Calculations on La2CoRu2 in Immm with DFT-r2SCAN yield a reflectance at 450 nm of 57 %, a reflectance at 550 nm of 55 %, a reflectance at 633 nm of 57 % and a reflectance at 650 nm of 57 %.
Calculations on Cs3LaNp2Te6 in C2/m with r2SCAN+rVV10 yield an energy above hull (E_hull) of 0.0 meV atom⁻¹, an atomisation energy per atom of 4.17 eV/atom, a crystallographic density Dx of 5.90 g/cm^3 and a spin-orbit-corrected formation energy per atom of -1.509 eV/atom.
Calculations on CaPdAuGe2 in I-4m2 with DFT-r2SCAN yield an average Bader volume per Ca atom of 14.2 Å3, an average Bader volume per Pd atom of 20.8 Å3, an average Bader volume per Au atom of 23.8 Å3 and an average Bader volume per Ge atom of 19.4 Å3.
Calculations on MgMn3TiO8 in P1 with r2SCAN+U yield a largest sphere-integrated spin magnetic moment of 3.30 μB.
Calculations on Sc6AgZn5 in Cmmm with DFT-r2SCAN yield a 3d orbital population per Sc atom (occupied states) of 2.1, an EF-referenced center of mass of the occupied Sc 3d partial DOS of -1.60 eV, a 4d orbital population per Ag atom (occupied states) of 9.7, an EF-referenced center of mass of the occupied Ag 4d partial DOS of -5.45 eV, a 3d orbital population per Zn atom (occupied states) of 9.9 and an EF-referenced center of mass of the occupied Zn 3d partial DOS of -7.25 eV.
With DFT-r2SCAN, we obtain for Pd4Au3Bi in I4/mmm a Pd 4d partial density of states at the Fermi level per eV per Pd atom of 0.32, an Au 5d partial density of states at the Fermi level per eV per Au atom of 0.11, a Bi 6s partial density of states at the Fermi level per eV per Bi atom of 0.14 and a Bi 6p partial density of states at the Fermi level per eV per Bi atom of 0.48.
Calculations on ZrCu3Si2 in C2/m with DFT-r2SCAN yield a Si–Si nearest-neighbor distance of 2.25 Å, a first-neighbor distance r(Cu–Si) of 2.27 Å and a first-neighbor distance r(Zr–Si) of 2.79 Å.
Calculations on C16H12Cl2HgN4O2 in P-1 with r2SCAN+rVV10 yield a C11 of 18.1 GPa, a C12 of 11.4 GPa, a C13 of 8.4 GPa, a C22 of 15.2 GPa, a C23 of 13.7 GPa and a C33 of 39.0 GPa.
With DFT-r2SCAN, we obtain for Sc2Rh5Sb in Pbam a L* value of 80, a color coordinate a* of -2, a CIELAB b* (+ yellow, − blue) of 1 and a CIELAB chroma C* of 2.
With DFT-r2SCAN, we obtain for Sc8PTe3Se3 in R-3m a 5p orbital population per Te atom (occupied states) of 4.7, an EF-referenced center of mass of the occupied Te 5p partial DOS of -4.17 eV, a 4p orbital population per Se atom (occupied states) of 4.7 and an EF-referenced center of mass of the occupied Se 4p partial DOS of -5.28 eV.
With DFT-r2SCAN, we obtain for Sc6Co2Si in Immm a L* value of 78, a color coordinate a* of 1, a CIELAB b* (+ yellow, − blue) of 0.00 and a CIELAB chroma C* of 1.
With DFT-r2SCAN, we obtain for TbP5O14 in P21/c an electron density-of-states effective mass of 0.54 m0, a conduction band effective density of states Nc at 300 K of 1e+19 cm^-3, an energy offset of the second conduction band from the first of 0.57 eV, a hole eff. mass of 27 m0, a hole density-of-states effective mass of 14 m0 and a valence band effective density of states Nv at 300 K of 1.3e+21 cm^-3.
Calculations on La3Ni8Ga in R3m with DFT-r2SCAN yield a 4s orbital population per Ga atom (occupied states) of 1.3, an EF-referenced center of mass of the occupied Ga 4s partial DOS of -6.51 eV, a 4p orbital population per Ga atom (occupied states) of 2.2 and an EF-referenced center of mass of the occupied Ga 4p partial DOS of -3.34 eV.
Calculations on Hf3TaB4 in Pm with DFT-r2SCAN yield a B–B nearest-neighbor distance of 1.88 Å, a first-neighbor distance r(Ta–B) of 2.43 Å and a first-neighbor distance r(Hf–B) of 2.46 Å.
With DFT-r2SCAN, we obtain for CsSrHgF6 in Imma a CBM effective mass of 16.00 m0.
Calculations on KBaNbS4 in Pnma with r2SCAN+rVV10 yield an electron effective mass along [010] of 0.94 m0, a me* along c of 4.2 m0 and an electron effective mass along the a axis of 5.3 m0.
With DFT-r2SCAN, we obtain for Mg2Rh5B2Sb in P4/mbm a DOS at EF of 0.36 per eV per atom.
Calculations on Ba2Zn5Si3 in P4mm with DFT-r2SCAN yield a plasma frequency of 3.40 eV, an rms Fermi velocity ⟨v_F²⟩^(1/2) of 5.75 ×10⁵ m/s, a product of resistivity and mean free path of 27.1 ×10⁻¹⁶ Ω m², a lowest plasma frequency ωp of 2.04 eV, a ħω_p (max) of 3.91 eV and a ρλ product along the best axis of 21.3 ×10⁻¹⁶ Ω m².
Calculations on LiAgSr2Br6 in R3 with r2SCAN+rVV10 shifted to the HSE06 gap yield a long-wavelength refractive index of 1.81, a high-frequency relative permittivity of 3.29, a 589 nm refractive index of 1.85, a static electronic birefringence of 0.010, a birefringence at a wavelength of 589 nm of 0.011 and an Abbe coefficient of 33.
With DFT-r2SCAN, we obtain for VAl in P21/m an average V Bader charge of 0.20 e and an average Al Bader charge of -0.20 e.
With r2SCAN+U, we obtain for BaMg30NiO32 in P4/mmm a magnitude of CQ(Ni) of 59.1 MHz and a highest nuclear quadrupole resonance frequency of nickel of 29.6 MHz.
Calculations on Ba2Pt5Cu5 in Pmmm with DFT-r2SCAN yield a theoretical Eg of 0.00 eV.
With DFT-r2SCAN, we obtain for NaPH2 in C2/c a Vzz at the H nucleus of 1.72 ×10²¹ V/m², a (Vxx − Vyy)/Vzz at the H site of 0.17, a magnitude of CQ(H) of 0.119 MHz and a highest nuclear quadrupole resonance frequency of hydrogen of 0.094 MHz.
Calculations on Li3ZnGa in P21/m with DFT-r2SCAN yield an average Li Bader charge of 0.84 e, an average Zn Bader charge of -1.18 e and an average Ga Bader charge of -1.34 e.